Computed values

gaseous [ZnCl2]2, name: zinc dichloride dimer by ωB97M-V//ωB97X-D3(BJ) -> Zn 4s weight in the excess-electron MO of the rearranged anion 62 %, Cl 3p weight in the excess-electron MO of the rearranged anion 23 %, excess-electron orbital weight outside the occupied shells of the isolated atoms (rearranged anion) 13 %, root-mean-square radius of the orbital occupied by the excess electron in the rearranged anion 2.0 Å